First-principles data

Co6IrNi (P-6m2), neutral v_Co (site 2 of 2), 24 atoms per supercell by PBEsol => density of electronic states g(E) within roughly 0.4 eV on either side of the Fermi level 1.167 states/eV per atom, spin polarization near EF -26.64 %, total magnetization of the cell 30.28 μB, maximum local spin moment 1.659 μB
(001) La3Zn2 surface (I4/mmm), slab thickness = 9.5 Å by PBEsol => γ_surf 0.76 J/m^2
spinel MgO4Ti2, Ni_Ti, dopant: Ni, 25% by PBEsol+U (remark: doubtful: the run may have ended in a false, metastable or unconverged electronic or spin state) => density of electronic states g(E) within roughly 0.4 eV on either side of the Fermi level 0.631 states/eV per atom, total magnetization of the cell 0.000 μB, maximum local spin moment 0.000 μB
CuSbYb (P6_3/mmc) by r2SCAN => a-axis length 4.425 Å, c lattice constant 7.890 Å
Cd2HgTe3, (100) film, approximately 14 Å in thickness, {11-20}-oriented in the parent hexagonal frame, selenium in place of the outermost tellurium by HISS => calculated energy gap 1.94 eV
Sc2CoRh3Sn2 (Fmmm) by HSE06 => density of electronic states g(E) within roughly 0.4 eV on either side of the Fermi level 0.416 states/eV per atom, G_Hill 67.88 GPa, Hill-averaged Young's modulus 179.1 GPa, energy of mixing ΔE_mix (reference states: ScCo2Sn and ScRh2Sn, both in space group P4/mmm) 87.39 meV atom⁻¹, Poisson's ratio (Voigt–Reuss–Hill average) 0.319, longitudinal wave speed cL in a polycrystal 5.322 km s⁻¹
L12 Fe3Ge, Ir_Ge, 1-in-8 replacement by HSE06 => density of electronic states g(E) within roughly 0.4 eV on either side of the Fermi level 0.417 states/eV per atom, spin polarization near EF -36.76 %, total magnetization of the cell 71.75 μB, maximum local spin moment 3.177 μB
(101) Au5Cu4Mg surface (P4/mmm), slab thickness = 12.4 Å by PBEsol => density of electronic states g(E) within roughly 0.2 eV on either side of the Fermi level 0.331 states/eV per atom